## ZrSi4GeN8 [I-4], +1.6% biaxial strain in the (001) plane
GFN1-xTB (tight binding) results
remark: doubtful
directionally averaged hole effective mass (harmonic mean): 6.383 m0

## ordered Ge0.7Si0.3 [R3m]
DFT-LDA results
directionally averaged hole effective mass (harmonic mean): 0.116 m0

## ordered W0.25Mo0.75S0.25Se1.75, sheet, +1% biaxial strain in its plane
LAK results
remark: doubtful
directionally averaged hole effective mass (harmonic mean): 0.532 m0

## ordered Ba0.5Ca0.5TiO3 [P4/mmm], -0.75% biaxial strain in the (001) plane
GGA-PBE results
directionally averaged hole effective mass (harmonic mean): 1.163 m0

## Al3SbAs2 [P3m1], -4.5% biaxial strain in the (0001) plane, other dimensions held
GGA-PBE results
remark: doubtful: the gap is so narrow that the bands may be inverted
directionally averaged hole effective mass (harmonic mean): 0.249 m0

## HfGeO4 [Cmmm]
DFT-LDA results
directionally averaged hole effective mass (harmonic mean): 1.716 m0

## Li2SeO4 [Cmcm]
GGA-PBEsol results
directionally averaged hole effective mass (harmonic mean): 2.304 m0
VRH shear modulus G: 25.52 GPa
E_VRH: 66.20 GPa
ν (Hill average): 0.297
longitudinal acoustic velocity (polycrystalline average): 5.079 km/s

## vacancy-ordered double perovskite Cs2TeCl6 [Fm-3m], -2% biaxial strain in the (001) plane
GGA-PBEsol results
directionally averaged hole effective mass (harmonic mean): 1.785 m0
E_strained − E_unstrained: 1.617 meV/atom
average in-plane stress (tensile positive): -0.436 GPa

## Ta2O5 [Cmmm], -1% biaxial strain in the (001) plane
rev-vdW-DF2 results
directionally averaged hole effective mass (harmonic mean): 1.996 m0
E_strained − E_unstrained: 5.191 meV/atom
average in-plane stress (tensile positive): -6.192 GPa

## PbCaSn2O6 [I-42m]
r2SCAN meta-GGA results
remark: doubtful
directionally averaged hole effective mass (harmonic mean): 1.280 m0

## Rb2SeCl3I3 [R3m], at 2 GPa
PBE+D3(BJ) results
directionally averaged hole effective mass (harmonic mean): 0.882 m0

## ordered BiOCl0.75Br0.25 [Amm2], -3% biaxial strain in the (001) plane
vdW-DF2 results
remark: doubtful
directionally averaged hole effective mass (harmonic mean): 1.028 m0

## Rb2FBr [P4/mbm], -1% uniaxial strain along [100]
r2SCAN meta-GGA results
remark: doubtful
directionally averaged hole effective mass (harmonic mean): 1.084 m0

## ordered NaTa0.5Nb0.5O3 [P4/mmm], +2.25% shear strain between [001] and [100]
GGA-PBEsol results
remark: doubtful
directionally averaged hole effective mass (harmonic mean): 1.642 m0

## ordered In0.75Ga0.25Se0.75S0.25, sheet, +1.5% biaxial strain in its plane
DFT-LDA results
remark: doubtful
directionally averaged hole effective mass (harmonic mean): 2.565 m0

## ordered Sr0.5Ca0.5O [P-6m2]
PBE+D3 results
directionally averaged hole effective mass (harmonic mean): 0.795 m0